Simulation summary

A metal with a share of the trapped electrons at an O vacancy (charge 0) in amorphous indium zinc oxide with an atomic In:Zn ratio of 5:1 was studied in r2SCAN (remark: such values missed their lab check, which had only other elements; a learned potential made the glass; most sites may ionize in a larger cell; some sites aren't minima in HSE06; some sites include a lasting rearrangement of the glass), where its size of the quadrupole coupling C_Q of ¹¹⁵In (mean over the 7 sites where it's bonded to 5 O) equals 219 MHz.
Within r2SCAN, the nearest metal to an H on metal at an O vacancy holding one H (charge +1) in amorphous indium zinc oxide with an atomic In:Zn ratio of 2:1 (remark: such values missed their lab check, which had only other elements; a learned potential made the glass; some sites aren't minima in HSE06; some sites include a lasting rearrangement of the glass) is found to have a size of the quadrupole coupling C_Q of ¹¹⁵In (mean over 17 sites where that is In) of 203 MHz, a size of the quadrupole coupling C_Q of ¹¹⁵In (lowest of 17 sites where that is In) of 117 MHz, a size of the quadrupole coupling C_Q of ¹¹⁵In (highest of 17 sites where that is In) of 352 MHz, a scatter (1σ) of the size of the quadrupole coupling C_Q of ¹¹⁵In (over 17 sites where that is In) of 58 MHz, a size of the quadrupole coupling C_Q of ¹¹⁵In (mean over the 12 sites where it's bonded to 4 O and 1 H) of 194 MHz and a size of the quadrupole coupling C_Q of ¹¹⁵In (mean over the 5 sites where it's bonded to 5 O and 1 H) of 224 MHz.